r2SCAN+rVV10 predicts that La10Ge3Se7 (C2/m, No. 12) has a lanthanum 5d occupation number per atom of 2.0, a lanthanum 4f occupation number per atom of 0.2, a mean energy of the filled lanthanum 4f states measured from the Fermi level of -2.18 eV, a germanium 4s occupation number per atom of 1.3, a mean energy of the filled germanium 4s states measured from the Fermi level of -7.75 eV and a germanium 4p occupation number per atom of 3.0.
r2SCAN+rVV10 predicts that C10H6Cl4GaNSe2 (P-1, No. 2) has a nitrogen 2p occupation number per atom of 3.5, an occupied N 2p band center relative to the valence band maximum of -4.17 eV, a hydrogen 1s occupation number per atom of 0.7, an occupied H 1s band center relative to the valence band maximum of -5.63 eV, a gallium 4s occupation number per atom of 0.9 and an occupied Ga 4s band center relative to the valence band maximum of -8.55 eV.
r2SCAN meta-GGA gives Sr4Mg3Rh2 (C2/m) a rhodium 4d occupation number per atom of 9.1 and a mean energy of the filled rhodium 4d states measured from the Fermi level of -1.78 eV.
r2SCAN meta-GGA predicts that CoSnS (P21/c, No. 14) has a sulfur 3p occupation number per atom of 4.5 and an occupied S 3p band center relative to the valence band maximum of -4.83 eV.
r2SCAN+rVV10 predicts that C5H5CuN3O6 (C2/c, No. 15) has a nitrogen 2p occupation number per atom of 2.8, an occupied N 2p band center relative to the valence band maximum of -6.12 eV, a hydrogen 1s occupation number per atom of 0.5 and an occupied H 1s band center relative to the valence band maximum of -6.79 eV.
r2SCAN meta-GGA predicts that CsOsTaO6 (Imma) has a cesium 5p occupation number per atom of 6.0, a mean energy of the filled cesium 5p states measured from the Fermi level of -7.73 eV, an osmium 5d occupation number per atom of 5.0, a mean energy of the filled osmium 5d states measured from the Fermi level of -5.50 eV, a tantalum 5d occupation number per atom of 2.3 and a mean energy of the filled tantalum 5d states measured from the Fermi level of -5.02 eV.
r2SCAN meta-GGA gives TlBO2 (P41) a thallium 6s occupation number per atom of 1.8, an occupied Tl 6s band center relative to the valence band maximum of -3.04 eV, a thallium 6p occupation number per atom of 0.6, an occupied Tl 6p band center relative to the valence band maximum of -2.46 eV, a boron 2p occupation number per atom of 1.1 and an occupied B 2p band center relative to the valence band maximum of -5.55 eV.
r2SCAN+rVV10 predicts that CaZn2BiSb (P3m1, No. 156) has an antimony 5s occupation number per atom of 1.8, a mean energy of the filled antimony 5s states measured from the Fermi level of -9.97 eV, an antimony 5p occupation number per atom of 4.7 and a mean energy of the filled antimony 5p states measured from the Fermi level of -3.03 eV.